compound	system	theory	remark	base-10 logarithm of the forward reaction rate (s⁻¹ per vacant site) for the gaseous reactant at 1 Torr and 100 °C	base-10 logarithm of the forward reaction rate (s⁻¹ per vacant site) for the gaseous reactant at 1 Torr and 200 °C	base-10 logarithm of the forward reaction rate (s⁻¹ per vacant site) for the gaseous reactant at 1 Torr and 300 °C	base-10 logarithm of the forward reaction rate (s⁻¹ per vacant site) for the gaseous reactant at 1 Torr and 400 °C
α-cristobalite SiO2(101) surface with 4.9 single silanol groups/nm²	reaction O-Zr(C5H5)(NMe2)2* + H2O2 → O-Zr(C5H5)(NMe2)(OOH)* + HNMe2 (co-reactant's ligand exchange; following O-H* + ZrCp(NMe2)3 → O-Zr(C5H5)(NMe2)2* + HNMe2; the grafted Zr is bonded to one O of the surface), cell area 1.63 nm²	transition-state theory on HSE06-D3(BJ)//r²SCAN+rVV10	r2SCAN+rVV10 missed its lab check on barriers; a barrierless path may exist; a lower path may exist	4.2	3.5	3.0	2.6